{"compound": "single Ca atom on freestanding 1T-HfSe2 monolayer with one Se vacancy in the top Se layer", "method": "rev-vdW-DF2 on r2SCAN+rVV10 geometries", "remark": "not checked against measurements; may not be converged", "out-of-plane diffusion barrier across the sheet from the top side, from the landing site [eV]": 2.80, "Ea for penetration of the sheet from below, from the landing site [eV]": 2.69}
{"compound": "graphene (free-standing) with a six-atom, single-ring hole whose 6 rim atoms each bear one H, plus one Br atom", "method": "rev-vdW-DF2 on r2SCAN+rVV10 geometries", "remark": "r2SCAN+rVV10 missed the one such barrier measured; the atom probably desorbs more easily than it passes; partly strain, at r2SCAN+rVV10's lattice constant", "sheet-crossing barrier Eb referenced to the landing site [eV]": 2.26}
{"compound": "single N atom on free-standing 1L h-BN with a four-atom vacancy of one B plus its three first neighbours", "method": "rev-vdW-DF2 on r2SCAN+rVV10 geometries", "remark": "r2SCAN+rVV10 missed the one such barrier measured; bonds of the sheet break open; only between two bound sites, not for getting free; leaving the opening costs more; changing places with one of the sheet's atoms may be far easier; partly strain, at r2SCAN+rVV10's lattice constant", "sheet-crossing barrier Eb referenced to the landing site [eV]": 0.03}
{"compound": "one Nb atom on free-standing monolayer 1H-WS2 with two neighbouring S vacancies in the upper face", "method": "HSE06+rVV10 on r2SCAN+rVV10 geometries", "remark": "not checked against measurements; from below, a trap on the path costs more to leave", "out-of-plane diffusion barrier across the sheet from the top side, from the landing site [eV]": 4.25, "Ea for penetration of the sheet from below, from the landing site [eV]": 0.99}
{"compound": "single Li adatom on free-standing monolayer h-BN with one B monovacancy under 4% biaxial tensile strain", "method": "rev-vdW-DF2 on r2SCAN+rVV10 geometries", "remark": "not checked against measurements; leaving the opening costs more", "out-of-plane migration barrier through the layer from the landing site [eV]": 0.93}
{"compound": "one Cl atom on free-standing graphene with a single C vacancy whose 3 rim atoms are replaced by N", "method": "r2SCAN+rVV10", "remark": "r2SCAN+rVV10 missed the one such barrier measured; bonds of the sheet break open; the atom probably desorbs more easily than it passes", "sheet-crossing barrier Eb referenced to the landing site [eV]": 5.65}
{"compound": "Cd adatom on free-standing O-doped 1H-MoSe2 monolayer (one upper-face Se replaced by O)", "method": "HSE06+rVV10 on r2SCAN+rVV10 geometries", "remark": "not checked against measurements", "out-of-plane diffusion barrier across the sheet from the top side, from the landing site [eV]": 4.45, "Ea for penetration of the sheet from below, from the landing site [eV]": 4.22}
{"compound": "single sulfur atom on a pristine suspended single-layer 1H-MoS2 membrane", "method": "rev-vdW-DF2 on r2SCAN+rVV10 geometries", "remark": "r2SCAN+rVV10 missed the one such barrier measured; bonds of the sheet break open; the guest pulls one of the sheet's atoms from its place; the atom probably desorbs more easily than it passes; changing places with one of the sheet's atoms may be far easier; partly strain, at r2SCAN+rVV10's lattice constant", "sheet-crossing barrier Eb referenced to the landing site [eV]": 5.29}
{"compound": "one Re atom on free-standing single-layer 1H-MoS2 with a lone substitutional Nb on one Mo position", "method": "r2SCAN+rVV10", "remark": "not checked against measurements; a trap on the path costs more to leave; assumes that the spin changes freely", "out-of-plane migration barrier through the layer from the landing site [eV]": 1.89}
{"compound": "one N atom on free-standing monolayer 1H-MoS2 with O in place of one S of the upper face", "method": "RPBE-D3(0) on r2SCAN+rVV10 geometries", "remark": "r2SCAN+rVV10 missed the one such barrier measured; the atom probably desorbs more easily than it passes; partly strain, at r2SCAN+rVV10's lattice constant", "penetration barrier from the upper side, relative to the initially adsorbed state [eV]": 1.87, "permeation barrier from below, referenced to the landing site [eV]": 1.85, "E_pen from the most stable site [eV]": 1.81}
{"compound": "one O atom on free-standing graphene with a four-atom hole (one C and its three neighbours) whose 6 rim atoms each carry one H", "method": "rev-vdW-DF2 on r2SCAN+rVV10 geometries", "remark": "r2SCAN+rVV10 missed the one such barrier measured; only between two bound sites, not for getting free; partly strain, at r2SCAN+rVV10's lattice constant", "sheet-crossing barrier Eb referenced to the landing site [eV]": 2.68}
{"compound": "one Mn atom on free-standing graphene with a four-atom hole (one C and its three neighbours) whose 6 rim atoms each carry one H", "method": "HSE06+rVV10 on r2SCAN+rVV10 geometries", "remark": "not checked against measurements", "out-of-plane migration barrier through the layer from the landing site [eV]": 0.87}